formula  space group  experimental value  theory  E_form [eV/atom]
GaPdLiO4  Imma, no. 74  -  DFT-r2SCAN  -1.52
Fe3PaB4O12  P1, no. 1  -  r²SCAN+U  -2.49
Y4Mg3  I4/mmm  -  DFT-r2SCAN  -0.05
WPdBaO6  P312, no. 149  -  DFT-r2SCAN  -1.99
GeS  Pmma, no. 51  GeS (orthorhombic, Pnma): formation enthalpy -69 kJ/mol, or -0.358 eV/atom  r²SCAN+rVV10  -0.25
FeTi3P6O24  R3, no. 146  -  r²SCAN+U  -2.48
AlYSe3  Cm, no. 8  -  r²SCAN+rVV10  -1.54
TaBiSrO6  P-31c, no. 163  -  DFT-r2SCAN  -2.33
CoLa2O5  Pnma, no. 62  -  r²SCAN+U  -2.71
NiBiAtO6  P-31c, no. 163  -  r²SCAN+U  -0.81
Ir4TaY2Ge3  P-4m2, no. 115  -  DFT-r2SCAN  -0.84
Rh5Ni2V5  C2/m, no. 12  -  DFT-r2SCAN  -0.31
C10H13ClN2O3S  P21  -  r²SCAN+rVV10  -0.29
C12H15Cl2NO2S  Cc, no. 9  -  r²SCAN+rVV10  -0.21
Ir2VTaCa  I-4m2, no. 119  -  DFT-r2SCAN  -0.52
NaRuH2Cl8  C2/m  -  r²SCAN+rVV10  -0.92
V4O5F7  P1  -  r²SCAN+U  -2.77
C6H8K2O8  P2_1/c, no. 14  -  r²SCAN+rVV10  -0.99
YHf3Al8  R3m  -  DFT-r2SCAN  -0.50
ordered Sr0.8Ca0.2Mg  P4/mmm, no. 123  -  DFT-r2SCAN  -0.05
PtFe3Mo6N2  P2_1, no. 4  -  DFT-r2SCAN  -0.23
3R-NiAgO2  -  -  r²SCAN+U  -0.76
UNiCl6  C2/m, no. 12  -  r²SCAN+U+rVV10  -1.64
GaInZnTeS3  P1, no. 1  -  r²SCAN+rVV10  -0.73
AlCsTe2  C2/c, no. 15  -  r²SCAN+rVV10  -1.00
Zn6AgIr  Pmm2, no. 25  -  DFT-r2SCAN  -0.14
C7H13EuN2O12  P-1, no. 2  -  r²SCAN+rVV10  -1.02
CuGa  Pnma  -  DFT-r2SCAN  -0.05
CrPtLaO6  P-31c, no. 163  -  DFT-r2SCAN  -2.00
MgTe3O8  C2/c  -  DFT-r2SCAN  -1.36
ScCsP2SeS6  C2, no. 5  -  r²SCAN+rVV10  -0.99
Cr3FeLi4O8  C2/m, no. 12  -  r²SCAN+U  -2.29